Computed values

Formula; Symmetry; Case; Theory; Result
Mg₃BaO₄; #221; -; r²SCAN; bulk modulus K 112 GPa
Hf₇SiO₁₆; #1; interstitial silver atom; r²SCAN; "relaxation volume of one Ag interstitial 29.7 Å³; change in total magnetic moment of the cell on adding one Ag atom 1 μ_B"